With HSE06 hybrid DFT, we obtain for a K_Sc center in bixbyite scandium sesquioxide (substitutional site 8a, coordination number 6 with O ligands, mean bond length at the site 2.12 Å) a maximum stable charge state, q_max of 2 e and a lowest value of q among the stable charge states of -2 e.

With DFT-LDA, we obtain for rutile TiO2 with 4 interstitial H and 1 Ti vacancy in 16 formula units (lowest-energy configuration found, relaxed to zero stress, space group P1, ideal rutile axes with a ≤ b, single domain at 0 K and constant strain) (remark: the same calculation in r2SCAN+rVV10 missed its lab check; the rutile cell can't hold a distortion that may lower it; functionals disagree over twofold along one direction; the cell is polar, so this may be a frozen ferroelectric's response; undoped rutile TiO2 comes out much too soft) a smallest principal component of the static permittivity tensor of 113, a middle eigenvalue of ε_static of 142 and a static relative permittivity εr (maximum principal value) of 208.

Calculations on polar o-ZrO2 co-doped on the cation sublattice with Y (12.5%) and W (6.25%) (no applied stress, one quasirandom Zr26Y4W2O64 supercell, single-domain homogeneous reversal by way of the T phase (P4_2/nmc)) with r²SCAN+rVV10 (remark: the tetragonal structure is distorted) yield an average anion displacement relative to the cations of 0.538 Å and an average dynamical charge per anion along the switching path of -1.96 e.

Calculations on the gas-phase dissociative electron attachment e⁻ + CoCp(C4H6) → Co(C4H6) + Cp⁻ (ligand: butadiene) with PBE0-D3(BJ)//ωB97X-D3(BJ) (remark: not checked against measurements; the double hybrid and the other functionals disagree; a ground state's spin is unsure) yield a reaction threshold energy from thermochemistry at 0 K of 1.94 eV.

Calculations on a V_S–N complex near the a-SiO2/1L-MoS2 interface (1L-MoS2 side of interface 1, defect-interface separation 1.5 Å) with HSE06+D3(BJ) (remark: one site in one model; not checked against measurements) yield a ΔE_pass vs. N2 molecules, Fermi level at the monolayer MoS2 midgap (exothermic < 0) of -1.20 eV and a passivation reaction energy (negative if exothermic) from NH3, releasing 3/2 H2 (Fermi level at mid-gap of monolayer MoS2) of -0.09 eV.

Calculations on a Ga atom (bonded to 4 O; 3.80 Å from the defect) at an O vacancy with one H 3.9 Å away (charge -1; as H on metal; the missing O was bonded to 1 Ga and 3 Zn; the metals nearest to the vacant site are Ga at 1.6 Å, Zn at 1.6 Å, Ga at 2.0 Å, Ga at 3.2 Å and Ga at 3.3 Å) in amorphous In-Ga-Zn oxide (In:Ga:Zn = 1:3:2) with r2SCAN meta-GGA (remark: not checked against measurements; a learned potential made the glass; it may ionize in a larger cell; metals trap two of the electrons, and in HSE06 such forms are almost never as stable as charge +1; without the cell's charged background, about 0.2 eV higher per unit of positive charge; with the core hole its sign may differ) yield an initial-state ΔBE(Ga 1s) vs. the Ga mean in the defect-free film of 0.05 eV and an initial-state Ga 1s core-level binding energy shift relative to the same atom in the defect-free structure of -0.03 eV.

With PBEsol at r²SCAN's lattice, we obtain for S on N's site next to interstitial F in wurtzite GaN (space group P63mc) (charge 0, Cs symmetry) an average distance between the defect F atom and 2 neighboring Ga atoms of 1.998 Å.

With DFT (PBEsol), we obtain for Pd_i diffusion in cubic yttrium sesquioxide (path: the lowest for long-range travel, charge +2) (remark: a change of spin could lower the barrier; the supercell may bias an open shell's anisotropy; not checked against measurements) a lowest principal component of the activation elastic dipole tensor, transition state minus the orientation average of the ground state (positive if the crystal expands) of -5.0 eV, a ΔP2 (ΔP1 ≤ ΔP2 ≤ ΔP3), principal values of the saddle-point elastic dipole minus the orientation-averaged ground-state dipole, positive = expansive of 5.4 eV and a largest principal value of the saddle-point elastic dipole tensor relative to the orientationally averaged ground-state dipole tensor (positive for lattice expansion) of 8.3 eV.

Calculations on Mn on Sn's site in rutile SnO2 (space group P42/mnm) (charge -1, spin 2, about C2h symmetry, nucleus: Sn with 6 O at 2.06 to 2.10 Å, 3.66 Å from the atom with the most spin, mean of 2 alike) with DD-PBE0 on HSE06 geometries (remark: the isotropic part lacks core polarization) yield a ¹¹⁹Sn isotropic hyperfine parameter of -19.2 MHz and an anisotropic part (A∥ − a)/2 of the ¹¹⁹Sn hyperfine interaction of -0.79 MHz.

With rev-vdW-DF2, we obtain for an ordered monolayer of the silanetriol C6H7F9O3Si (O-H* + R-Si(OH)3 → O-Si(OH)2R* + H2O, R = 1H,1H,2H,2H-perfluorohexyl) on 4H-SiC(0001), with one OH on each top Si atom (2.44 molecules per nm², 1 per cell) (remark: on the hexagonally stacked one of this polytype's two terraces; the silanes aren't cross-linked) a total number of gauche linkages in the tails of 0 per cell, an avg. no. of bonds to substrate of 1 per molecule and a length of the bond between the molecule's silicon atom and the surface oxygen atom of 1.66 Å.

With r2SCAN meta-GGA, we obtain for a Zn atom (bonded to 4 O at 1.90 to 2.05 Å) in amorphous In-Ga-Zn oxide (In:Ga:Zn = 1:4:1) (defect-free, quenched sample 4) (remark: such values missed their lab check; a learned potential made the glass) a ⁶⁷Zn C_Q of 19.1 MHz and an asymmetry ηQ of the quadrupole coupling tensor of 0.49.

With r²SCAN+rVV10, we obtain for the reaction Si-O + CH3OH → Si-OCH3 + H-O of one molecule with one Si-O bond in vitreous La2Si2O7 (at a representative 1.64 Å Si–O bond, with the attacked Si coordinated by 4 O, and the leaving O by 1 Si and 2 La at 86° and 165° to that bond) (remark: this method missed its lab check on reaction energies; a learned potential made the glass; other bonds change too; the search is unsure in glasses with a metal; the molecule splits at another bond first) a ΔrE relative to the infinitely separated molecule and glass, negative if exoergic of 0.89 eV.

With rev-vdW-DF2, we obtain for OOH adsorbed on Ru(0001) precovered with 1.3 hfac per nm² (1.59 nm² cell, hfac: hexafluoroacetylacetonate) a closest O(ads)–Ru(surf) contact of 2.12 Å, an intra-adsorbate O–O bond length of 1.53 Å and an O–H bond distance in the adsorbate of 0.98 Å.

With r²SCAN-D4//ωB97X-D3(BJ), we obtain for the silylation channel of the gas-phase HfF4 + Si2Cl6 reaction leading to Hf(SiCl3)F3 + SiCl3F (remark: not checked against measurements; an atom bridges the metal and another atom in the product) a ΔH of reaction at 298 K of 74.8 kJ/mol.

With r2SCAN meta-GGA, we obtain for a free-standing 0.45 nm diameter [111] nanowire of Nb3Al (space group Pm-3n) (8 atoms per repeat, as Al2Nb6, 300 K, current along the wire) (remark: not checked against measurements; partly reconstructed from the ideal cut; magnetic here, unlike the bulk, perhaps spuriously; functionals differ widely on its moments; another spin state competes; another spin state is nearly tied, and may conduct very differently) a Sharvin conductance at a Fermi-level offset of -0.2 eV of 0.670 G₀, a Sharvin conductance at a Fermi-level offset of -0.1 eV of 0.248 G₀, a Sharvin conductance at a Fermi-level offset of +0.1 eV of 0.251 G₀ and a Sharvin conductance at a Fermi-level offset of +0.2 eV of 0.531 G₀.

Calculations on a random O atom in amorphous mixed oxide of indium, gallium and zinc in the atomic proportions 1:3:6 (pristine) with r²SCAN with half a core hole (remark: such values missed their lab check; a learned potential made the glass) yield a site-averaged O K-edge NEXAFS centroid for the 8 atoms with a first coordination shell of 2 Ga and 1 Zn (528–548 eV window, 1 eV broadening, calibrated to the experimental peak position of ZnO) of 539.10 eV, a site-averaged O K-edge NEXAFS centroid for the 3 atoms with a first coordination shell of 2 Ga and 2 Zn (528–548 eV window, 1 eV broadening, calibrated to the experimental peak position of ZnO) of 538.96 eV, a site-averaged O K-edge NEXAFS centroid for the 9 atoms with a first coordination shell of 1 Ga and 2 Zn (528–548 eV window, 1 eV broadening, calibrated to the experimental peak position of ZnO) of 539.04 eV, a site-averaged O K-edge NEXAFS centroid for the 9 atoms with a first coordination shell of 1 Ga and 3 Zn (528–548 eV window, 1 eV broadening, calibrated to the experimental peak position of ZnO) of 539.06 eV, a site-averaged O K-edge NEXAFS centroid for the 3 atoms with a first coordination shell of 1 In and 2 Ga (528–548 eV window, 1 eV broadening, calibrated to the experimental peak position of ZnO) of 539.00 eV and a normalized first moment of the O K-edge absorption spectrum over 528–548 eV (1 eV broadening, calibrated to the measured ZnO peak, 6-site average for O bound to 1 In, 1 Ga and 1 Zn) of 538.73 eV.

With DD-RSH-CAM, we obtain for a Li_Zn center in MgZn7Se8 (space group F-43m, No. 216) (chemically ordered alloy, 4b site, 4 Se neighbors, mean bond length 2.47 Å) a distance between Li and its nearest neighbor Se in the +1 charge state of 2.35 Å, a distance of the Li atom from the lattice site, charge +1 of 0.51 Å, a distance between Li and its nearest neighbor Se in the -1 charge state of 2.46 Å and a distance of the Li atom from the lattice site, charge -1 of 0.02 Å.

Calculations on an In atom (bonded to 5 O; to 6 O without the defect; 2.48 Å from the defect) at an O vacancy holding one H (charge -1; as H on metal; the missing O was bonded to 2 In and 2 Zn; nearest metals Zn at 1.9 Å, In at 2.1 Å, Zn at 2.4 Å, In at 2.5 Å and Zn at 2.9 Å) in amorphous In-Zn oxide (In:Zn = 1:2) with HSE06 on r²SCAN geometries (remark: such values missed their lab check, which had only other elements; a learned potential made the glass; it may ionize in a larger cell; metals trap two of the electrons, and in HSE06 such forms are almost never as stable as charge +1; includes a lasting rearrangement of the glass) yield a ¹¹⁵In C_Q of 280 MHz.

Calculations on Cs adatom on free-standing 1L 1H-MoTe2 with one V_Mo point defect with rev-vdW-DF2 on r²SCAN+rVV10 geometries (remark: not checked against measurements; assumes that the spin changes freely) yield a barrier to cross the sheet from its landing position of 4.01 eV.

With LAK on r²SCAN geometries, we obtain for a Zn atom (bonded to 4 O; 3.39 Å from the defect) at an O vacancy holding one H (charge +1; as H on metal; the missing O was bonded to 2 In and 2 Zn; nearest metals Zn at 2.0 Å, In at 2.2 Å, Zn at 2.3 Å, In at 2.4 Å and In at 2.8 Å) in non-crystalline In-Zn oxide of metal composition In:Zn = 1:5 (remark: such values missed their lab check; a learned potential made the glass) a ⁶⁷Zn C_Q of 20.2 MHz.

Calculations on the bond-breaking step CH3CH(CH3)OH* → CH3CH(CH3)O* + H* on fluorine-precovered molybdenum (110), 10.7 F nm⁻² (surface cell area 1.12 nm²) with harmonic transition-state theory on optB88-vdW//rev-vdW-DF2 (remark: the same calculation in rev-vdW-DF2 missed its lab check on clean surfaces' barriers; the layer has a lower arrangement that the search missed; the barrier may be too high, as the path starts above the reactants' lowest state; may be too fast, as any rise to the separated fragments isn't counted) yield a log10 of the forward rate constant in s⁻¹ at 200 °C of 5.3, a log10 of the forward rate constant in s⁻¹ at 300 °C of 6.6 and a log10 of the forward rate constant in s⁻¹ at 400 °C of 7.6.

With RPBE on r²SCAN geometries, we obtain for Ga diffusing by the vacancy mechanism in ruthenium monosilicide (space group Pm-3m, No. 221) (substituting for Ru, as a complex with a vacant Ru site) (remark: not checked against measurements; may not be converged with the cell's size) a vacancy–solute binding energy, positive for attraction of 0.24 eV.

Calculations on the reaction Si-CH3 + HBr → Si-Br + CH4 of one molecule with one Si-CH3 bond in non-crystalline SiC hydrogenated to 42 at.% H (cell formula Si40C44H60) (at the bond site of the lowest-energy saddle point identified) with r²SCAN+rVV10 (remark: barely checked against measurements; the glass is a bond-switching model; probably about 0.2 eV too low, to judge by coupled cluster on molecules; a higher saddle may lie on the way) yield a barrier to reaction from the molecule's energetically most favourable state beside the bond of 0.69 eV.

Calculations on silver atoms randomly occupying nickel lattice sites in nickel monosilicide (space group Pnma, No. 62) (c = 12.0/100 per lattice site, or 24% relative to Ni sites only, static ions, directional average) with LDA + Kubo-Greenwood on PBEsol geometries (remark: the extrapolation to zero broadening is over 20% unsure) yield a residual electrical resistivity of 20.2 μΩ-cm and a residual resistivity per unit defect concentration of 1.7 μΩ cm per % of sites.